Computed values

With PBEsol ΔSCF on HSE06 geometries, we obtain for an added F atom (bonded to 1 Ga at 1.88 Å and 1 In at 2.27 Å with an angle of 128°; 2.6 Å into the amorphous InGaZnO4 from the interface) at an O vacancy with added F (charge +1; 2.6 Å into the amorphous InGaZnO4 from the interface) in a stack of amorphous HfO2 on an amorphous InGaZnO4 substrate (remark: atoms' shifts narrowly missed their lab check; one small model of the interface; includes a wider rearrangement of the stack) a F 1s photoelectron binding energy E_b (from the a-InGaZnO4 valence-band top, scale anchored to one experimental line) of 683.98 eV. Calculations on the reaction O-H* + MoO2Br2 → O-MoO2Br* + HBr at a full inhibitor layer of aniline (bound by aniline + OH* → C6H6N* + H2O; 4.5 per nm²) on amorphous Al2O3 with 7.2 OH per 100 Å² of surface (supercell area 1.11 nm², p_gas = 10 Pa) with transition-state theory on optB88-vdW//r2SCAN+rVV10 (remark: not checked against measurements; from a constrained structure, not a true saddle; one patch of a glass that a learned potential made; the slab has a lower form; the top may be a constrained point on the way into the layer; with estimated vibrations) yield a log10[k(400 °C)/s⁻¹] for the adsorbed precursor state reacting of -0.8. Calculations on the reaction [C6H13S]* + Mo(CO)6 → [C6H13S]Mo(CO)5* + CO at a full inhibitor layer of hexanethiol (bound by HexSH → C6H13S* + ½ H2; 6.1 per nm²) on bare W(110) surface (A = 1.48 nm² per cell) with optB88-vdW//r2SCAN+rVV10 (remark: not checked against measurements; other bonds change too; the separated products may be too high) yield a ΔE_r for non-interacting reactants going to non-interacting products of 2.02 eV. With PBEsol ΔSCF on r2SCAN+rVV10 geometries, we obtain for a C atom (bonded to 2 F, and to O and Ga of the surface) of intact adsorbed CF2 on a-InGaZnO4 functionalized with OH at 6.9 groups/nm² (surface coverage 0.86 nm⁻²) (remark: its lab check passed, but had no case like this; one small patch, and a learned potential made the glass; the surface is metastable, as it has a lower form; a bond of the surface opens) an E_B(C 1s) (adsorbate-free surface E_vac = 0, calibrated to one experimental line) of 294.18 eV. Calculations on Au_6 adsorbed on the (2×2) O(hcp)/Ru(0001) surface at 0.25 ML O coverage (non-reacted adsorption configuration) with r2SCAN+rVV10 (remark: this method missed its lab check; a larger cell may hold a lower, longer shape; the slab's magnetism may be an artefact) yield an energy of the heaped or upright form less the flat-lying form of 0.34 eV. Calculations on Zr5Sn4 in P63/mcm (r2SCAN structure) with r2SCAN + spin-orbit coupling + Boltzmann transport with a constant mean free path (remark: not checked against measurements) yield a Δρ_⊥/ρ_0 (orbital, averaged over three axes, Bλ = 100 T·nm) of 5.1 %, a Δρ_⊥/ρ_0 (orbital, averaged over three axes, Bλ = 1000 T·nm) of 94 %, an orbital Δρ_∥/ρ_0 averaged over three axes at Bℓ = 100 T·nm of 1.8 % and an orbital Δρ_∥/ρ_0 averaged over three axes at Bℓ = 1000 T·nm of 24 %. Calculations on the first transition state in the aqueous cleavage of the Hf-O bond of HfF3-OSi(OH)3 (a cluster model of a silicate of Hf) by F⁻ (3 further explicit waters, etchant at 1 mol/L, a path on which the metal first binds the new group; at this point: Hf-F forms) with B3LYP-D4/C-PCM yield a Hf(central)–O(leaving) bond length of 2.031 Å, a magnitude of the imaginary vibrational frequency of 117 cm-1, a d(Hf–F) of the forming bond of 2.825 Å and an angle between the incoming and leaving groups at the reaction center of 77 deg. With ωB97M-V//ωB97X-D3(BJ), we obtain for the gas-phase dissociative ionization e⁻ + SiH2FCl → SiHFCl + H⁺ + 2 e⁻ (remark: not checked against measurements) a thermodynamic threshold energy at 0 K of 17.45 eV. With PBEsol, we obtain for In-doped layered hexagonal Al0.67Sc0.33N (8.33% of cation sites, layers held flat) (zero pressure, one Al28Sc16In4N48 SQS) (remark: not checked against measurements) an a-axis length of 3.471 Å and a lattice constant c of 4.333 Å. With HSE06 on r2SCAN geometries, we obtain for InAs (F-43m) with Mg on 6.25% of the In sites (1.1×10²¹ cm⁻³) (periodic array of neutral dopants, at the undoped r2SCAN+rVV10 lattice, no spin-orbit coupling) (remark: this method missed its lab check) an increase in the optical gap ΔE_g,opt of 0.705 eV, a hole optical mass of 0.498 m_e and an intraband plasma frequency of 1.75 eV. With r2SCAN ΔSCF on r2SCAN+rVV10 geometries, we obtain for a surface Ru atom (bonded to 6 Al and 4 Ru, and to 2 C of the adsorbate; 0.2 Å above the adsorbate-free surface's top heavy atom; one of 2 alike) beside reacted Cr(CO)6 (split into C5CrO5 (on Al and Ru) and CO (on Al and Ru)) on clean RuAl(110) surface (surface coverage 1.00 nm⁻²) (remark: its lab check passed, but had no case like this; its calibration, in a metal, may not carry over; other products may be lower) a Ru 3d5/2 binding energy (referenced to the Fermi level, calibrated to one measured line) of 279.17 eV. Calculations on the Al-terminated θ-CuAl2(110) / about 10 Å of melt-quenched TaN / Al-terminated θ-CuAl2(110) junction (mean of 3 small samples, listed from the bottom up, close-packed rows parallel) with r2SCAN (remark: this method missed its lab check; a learned potential made the glass; it has moments that may be an artifact) yield a rigid W_sep at the weakest rigid cut of 2.45 J m⁻² and a W_sep (relaxed) at the weakest rigid cut of 2.25 J m⁻². With LAK on r2SCAN geometries, we obtain for an O atom (bonded to 3 Ga; 2.95 Å from the defect) at interstitial H (charge -1; as H on metal; nearest metals In at 1.8 Å, In at 2.1 Å, Ga at 2.9 Å, In at 3.0 Å and Ga at 3.4 Å) in amorphous In-Ga-Zn-O (In:Ga:Zn = 2:3:1) (remark: such values missed their lab check; a learned potential made the glass; usually not the lowest form at this charge) a NQCC C_Q for ¹⁷O of 5.18 MHz. With r2SCAN+rVV10, we obtain for the band of the symmetric C-H stretch of CH3 bonded to Si (3 modes per cell) at the reacting site after the step SiMe3(NMe2) → SiMe3* + NMe2* on m-HfO2(-111) surface without adsorbates (in-plane cell area of 1.3 nm²) (remark: such values missed their lab check in r2SCAN+rVV10; the product may have lower forms) a lower end of the band's harmonic frequency range of 3004 cm-1 and a highest harmonic frequency in the band of 3009 cm-1. Calculations on the aqueous cleavage of the Hf-O bond of Hf(OH)3-OHf(OH)3 (a cluster model of HfO2) by NH2OH (by its O) (3 further explicit waters, etchant at 1 mol/L, an alternative to the lowest path found, a path on which the metal first binds the new group) with r2SCAN-D4/SMD//B3LYP-D4 (remark: this method missed its lab check; the metal has fewer neighbors than in many solids, so may react far more easily than its film; the metal may hold too few waters; ωB97M-V's barriers on metals are below measured ones; forms with a further bridge, which can be much lower, were left out) yield a Δ‡G at 25 °C (greatest increase from the reactants or any preceding local minimum) of 64.0 kJ/mol. Calculations on polar o-Hf0.5Zr0.5O2 with 6.25% of the cations replaced by Ge (0 GPa, one Hf15Zr15Ge2O64 quasirandom supercell, spatially uniform +P to −P switching, cross-plane oxygen motion through Pbcm) with LDA (remark: not checked against measurements) yield a polarization switching barrier of 149.8 meV per formula unit, an E_reversed − E_initial (dopants fixed in place) of 1.0 meV per formula unit and a c-axis spontaneous polarization, half the polarization change on switching of 75.1 μC cm⁻². Calculations on Ta in place of one Al atom 4.0 Å below the Al-terminated Al3Ti(110) surface with rev-vdW-DF2 (remark: this method missed its lab check on pure metals) yield a Ta_Al defect formation energy with chemical potentials from solid Ta and solid Al of 0.63 eV. Calculations on a gain peak (mostly the twist of CH2 bonded to C and N) in the infrared difference spectrum (after less before, reacting groups only, field normal to the surface, 20 cm-1 line width) of the step O-H* + Hf(NEtMe)4 → O-Hf(NEtMe)3* + HNEtMe on Si(100)-(2×1) surface made up of H–Si–Si–OH dimers with all OH groups on one side of the row (in-plane cell area of 1.2 nm²) with r2SCAN+rVV10 (remark: the product may have lower forms) yield a wave number (harmonic) of 1335 cm-1. Calculations on the gas-phase reaction MoO2(tBu-amd)2 + H2 → MoO2H(tBu-amd) + HtBu-amd (tBu-amd: N,N'-di-tert-butylacetamidinato) with PBE0-D3(BJ) (remark: not checked against measurements) yield a one-step barrier height in enthalpy at 298 K with respect to the free reactants of 130.9 kJ/mol and an activation entropy at 298 K and 1 bar for a single step, relative to separated reactants of -131 J/(mol K). Calculations on the breaking of the Si–H bond in Si(OH)F2-H by aqueous OH⁻ (3 added explicit waters, c(etchant) = 1 mol/L, along the associative path) with DLPNO-CCSD(T)/CBS//B3LYP-D4 plus ωB97M-V/SMD solvation (remark: this method missed its lab check) yield a relative Gibbs energy of the pre-reactive complex (25 °C, separated reactants as zero) of -38.7 kJ/mol, a Gibbs free energy of the first transition state (Si-O bond formation and 2 H transfers) relative to the separated reactants at 25 °C of 23.3 kJ/mol, a Gibbs energy change from the separated reactants to the first intermediate (adduct) at 25 °C of -52.9 kJ/mol, a relative free energy of TS2 at 25 °C (Si-H cleavage, separated reactants taken as zero) of 27.8 kJ/mol, a ΔG of the second intermediate vs. separated reactants (bond broken, new group bound to the center, 25 °C) of 12.7 kJ/mol and a G(TS3, 2 H transfers) − ΣG(isolated reactants) at 25 °C of 19.6 kJ/mol. With r2SCAN + spin-orbit coupling, we obtain for Y5Ge3C in P63/mcm (r2SCAN structure) a G/A (ballistic) across (0001) of 0.379 ×10¹⁵ S/m², a G/A (ballistic) across (10-10) of 0.134 ×10¹⁵ S/m², a G/A (ballistic) across (11-20) of 0.134 ×10¹⁵ S/m² and a G/A (ballistic) across (10-11) of 0.303 ×10¹⁵ S/m². With PBEsol, we obtain for P migration by the interstitial mechanism in MgO in Fm-3m (path: the lowest for long-range travel, charge +3) (remark: a rival form or path lies close; not checked against measurements) a ΔP_min, lowest principal value of the transition-state elastic dipole tensor less the orientational average of the ground-state one (P > 0 for expansion) of -5.4 eV, a middle eigenvalue of ΔP = P_saddle − ⟨P_ground state⟩, with ⟨ ⟩ the average over orientations (positive for lattice expansion) of 3.7 eV and a largest principal value of the saddle-point elastic dipole tensor relative to the orientationally averaged ground-state dipole tensor (positive for lattice expansion) of 11.6 eV. Calculations on the aqueous equilibrium [CrO3F]⁻ + HF ⇌ [CrO2F2(OH)]⁻ with PBE0-D3(BJ)/SMD//B3LYP-D4 with 12 explicit outer waters (remark: not checked against measurements, and ωB97M-V/SMD's mean absolute error on binding constants is 1.8 log units) yield a common logarithm of the reaction equilibrium constant at 25 °C of -14.3. With HSE06, we obtain for tetragonal (P42/nmc) ZrO2 with Si on 3.12% of the cation sites and uncompensated vacancies on 3.12% of the O sites (stress-free, one quasi-random Zr31SiO62 cell) (remark: not checked against measurements) a min(a_pc, b_pc, c_pc) of 5.063 Å, a length of the middle pseudocubic axis of 5.064 Å and a long-axis lattice parameter of the pseudocubic cell of 5.169 Å. Calculations on octafluorocyclobutane adsorbed on amorphous Si3N4 with 4.3 NH2 and 4.3 NH per nm² (molecularly adsorbed at 0.86 per nm²) with r2SCAN+rVV10 (remark: one small patch, and a learned potential made the glass; the surface is metastable, as it has a lower form) yield an adsorbate charge state from Bader charge analysis (net charge, electron gain negative) of -0.06 e and an adsorbate-induced shift of the vacuum level of 0.23 eV. Calculations on NbPt3 in P21/m (r2SCAN structure, axes a < b < c) with PBEsol + Boltzmann transport with a constant mean free path (remark: the same calculation in r2SCAN missed its lab check; the mean Hall coefficient's sign depends on the scattering that is assumed; so anisotropic that a polycrystal's value can lie far from the mean) yield an orientationally averaged weak-field ordinary Hall coefficient at 295 K of -4.40 ×10⁻¹⁰ m³/C. Calculations on P21/c HfO2 with 12.5% of the cations replaced by Sc, charge-balanced by O vacancies at 3.12% site concentration (zero pressure, one Hf28Sc4O62 SQS) with HSE06 (remark: not checked against measurements) yield a calculated bandgap (counting any defect levels) of 5.12 eV. Calculations on the intermediate in the aqueous cleavage of the Si-C bond of Si(OH)3-CH2SiH3 (a cluster model of SiC or SiCO) by OH⁻ (no further explicit waters, etchant at 1 mol/L, associative path; at this point: adduct) with B3LYP-D4/C-PCM yield a Si(central)–C(leaving) bond length of 1.901 Å. Calculations on Pca2_1 ZrO2:Ca with 3.12% Ca on the cation sublattice and 1.56% compensating plus 1.56% uncompensated V_O on the O sublattice (stress-free, one Zr31CaO62 SQS, homogeneous ferroelectric reversal along the tetragonal-mediated path) with LDA (remark: the same calculation in r2SCAN+rVV10 missed its lab check; real films switch at far lower fields) yield a forward intrinsic coercive field (maximum-slope estimate from the switching path) of 9.1 MV/cm and an intrinsic E_c from the steepest slope of the path (backward) of 7.6 MV/cm. With r2SCAN, we obtain for wurtzite GaN doped with 4.17% B on the cation sites ((0001) film with ε_xx = ε_yy = +2% in the film plane, one Ga46B2N48 SQS supercell, all dipoles reversed together via the layered hexagonal structure) a c-axis spontaneous polarization, half the polarization change on switching of 128.7 μC cm⁻². Calculations on an Zn atom inserted into amorphous LaAlO3 (averaged over cells with only the lowest-energy site of each counted) with HSE06 on r2SCAN geometries (remark: not checked against measurements; a learned potential made the glass) yield a transition level ε(2+/0) measured from the VBM of 3.75 eV. With r2SCAN, we obtain for an O atom (bonded to 1 In and 3 Zn; 2.67 Å from the defect) at an O vacancy (charge +2; the missing O was bonded to 1 In and 3 Zn; nearest metals Zn at 2.2 Å, Zn at 2.6 Å, In at 2.7 Å, Zn at 2.7 Å and Zn at 3.3 Å) in amorphous In-Ga-Zn-O (In:Ga:Zn = 3:1:1) (remark: such values missed their lab check; a learned potential made the glass) a NQCC C_Q for ¹⁷O of 2.09 MHz and a quadrupolar asymmetry parameter η_Q of 0.37.